| compound | space group | system | method | remark | result |
|---|---|---|---|---|---|
| hafnium zirconate | Pc | Y(Zr)-N(O), polar orthorhombic phase, Hf and Zr in alternate (001) planes, charge +1, spin 1/2, on the O site with 2 Hf and 1 Zr at a mean 2.11 Å, about C1 symmetry, nucleus: Hf with 6 O at 2.07 to 2.29 Å and 1 N at 2.23 Å, 2.23 Å from the atom with the most spin | PBEsol on HSE06 geometries | - | net spin on the atom (in its Voronoi cell) 0.018 electrons |
| In on Si's site with added H near the interface of pseudomorphic Si0.75Ge0.25 on Si(001) | - | at a depth of 3.4 Å in the Si from interface 1 | HISS | one site in one model; one charge is only metastable; the passivant doesn't stay bonded at the defect; the same calculation in HSE06 missed its lab check | transition level above valence band of Si0.75Ge0.25 (0/-1) 2.14 eV; transition level above valence band of Si0.75Ge0.25 (0/-2) 1.45 eV |